First-principles data

DFT (r2SCAN) predicts that vanadium dioxide in P4/nmm (bands: r2scan) has a bandwidth W of the frontier d band of 2.13 eV, a maximum hopping amplitude t_max of the frontier d bands of 0.217 eV, a dimensionality of the network of ions linked by large transfer integrals of 2 and a frontier d-level spread of 0.00 eV.
DFT (PBEsol) predicts that tondiite (Cl₂Cu₃H₆MgO₆) has a bandwidth W of the frontier d band of 1.18 eV, a maximum hopping amplitude t_max of the frontier d bands of 0.159 eV, a dimensionality of the network of ions linked by large transfer integrals of 2 and a frontier d-level spread of 0.00 eV.
DFT (PBEsol) predicts that Rb2CuCl4 in Cmce has a bandwidth W of the frontier d band of 0.59 eV, a maximum hopping amplitude t_max of the frontier d bands of 0.070 eV, a dimensionality of the network of ions linked by large transfer integrals of 1 and a frontier d-level spread of 0.00 eV.
DFT (r2SCAN) predicts that F₄KTi in P4/mmm (bands: r2scan) has a bandwidth W of the frontier d band of 1.50 eV, a maximum hopping amplitude t_max of the frontier d bands of 0.186 eV, a dimensionality of the network of ions linked by large transfer integrals of 2 and a frontier d-level spread of 0.22 eV.